Computed values

Within B3LYP-D4/C-PCM with no outer waters, aqueous [Sn(C6H5O7)(OH)2(H2O)]⁻ (octahedral, singlet, ligand bound by 1 alcohol O and 2 carboxyl O, protonated at carboxyl O; ligand, in any protonation state: citrate) is found to have an interatomic distance between Sn and the ligand's alcohol O of 2.053 Å, a d_min(Sn–O_carboxyl) of 2.117 Å, a longest bonded Sn–O(carboxy) distance of 2.146 Å, a d(Sn–OH) of 2.009 Å and a Sn–OH₂ distance of 2.263 Å.